Computed values

At the r²SCAN level, a Ga atom (with a share of the trapped electrons; neighbours O at 1.85, 1.88 and 1.96 Å; nearest metal In at 2.64 Å; 2.63 Å from the defect) at interstitial H (charge -1; as a hydroxyl; nearest metals Ga at 2.4 Å, Zn at 2.6 Å, Ga at 2.6 Å, In at 2.7 Å and In at 2.9 Å) in melt-quenched amorphous InGaZnO₄ (quench rate 3 K/ps) (remark: not checked against measurements; a learned potential made the glass; metals trap two of the electrons, and in HSE06 such forms are almost never as stable as charge +1; includes a lasting rearrangement of the glass; without the cell's charged background, about 0.2 eV higher per unit of positive charge; with the core hole its sign may differ) shows an initial-state Ga 1s binding-energy shift (relative to its element's mean in the defect-free film) of 0.11 eV and an initial-state Ga 1s binding-energy shift (relative to the same atom without the defect) of 0.41 eV.